Task: estimate the DFT (PBEsol) result for the (0001) surface of TlInS2-II (R-3m) (another cut) (remark: may be polar).
Answer: surface energy γ 0.5 J/m2

Q: What does DFT (r2SCAN) give for a GdAlNb2O6(010) slab (C2/m)?
A: The surface energy γ is 1.7 J/m2.

Task: estimate the DFT (r2SCAN) result for a Ni2B(331) slab (Fm-3m) (spin polarization neglected).
Answer: surface energy γ 2.3 J/m2

Q: What does DFT (r2SCAN) give for a Pb4Zr3TiO12(001) slab (Cm) (remark: may be polar)?
A: The surface energy γ is 1.0 J/m2.

Task: estimate the DFT (r2SCAN) result for a CuGaGeSiAs2P2(01-2) slab (P1) (remark: may be polar).
Answer: surface energy γ 0.9 J/m2

Q: What does r2SCAN+rVV10 give for a zinc-blende BP(211) slab (F-43m) (remark: may be polar)?
A: The surface energy γ is 2.7 J/m2.

Task: estimate the DFT (r2SCAN) result for a NaLiYScSeS3(10-17) slab (R3m).
Answer: surface energy γ 0.5 J/m2

Task: estimate the r2SCAN+rVV10 result for a NaPrGeTeS2(01-12) slab (P3m1).
Answer: surface energy γ 0.5 J/m2

Q: What does r2SCAN+rVV10 give for the (01-13) surface of CaSn(OH)2S2 (P-3m1)?
A: The surface energy γ is 0.5 J/m2.

Task: estimate the DFT (r2SCAN) result for the (001) surface of HfZrRu2Te2 (P-4m2) (remark: may be polar).
Answer: surface energy γ 1.7 J/m2

Q: What does DFT (r2SCAN) give for a Sm11Rh4Hg9(110) slab (Cmmm) (same orientation, cut at a different position)?
A: The surface energy γ is 1.0 J/m2.

Q: What does DFT (r2SCAN) give for a scheelite SrWO4(112) slab?
A: The surface energy γ is 0.6 J/m2.